{"compound": "α-GaN", "system": "substitutional lithium on the gallium site paired with substitutional scandium on the gallium site, charge 0, spin 1, about Cs symmetry, nucleus: Ga with 4 N at 1.93 to 1.96 Å, 1.96 Å from the atom with the most spin, mean of 2 alike", "method": "HSE06", "⁶⁹Ga quadrupole coupling constant [MHz]": 15.0, "electric field gradient asymmetry parameter": 0.16, "Voronoi atomic spin population ρ [electrons]": -0.003, "integrated s spin density inside the atomic PAW sphere [electrons]": -0.005, "net p-electron spin within the atom's projector augmented-wave sphere [electrons]": -0.009, "d-projected spin magnetization within the atom's PAW sphere [electrons]": 0.010}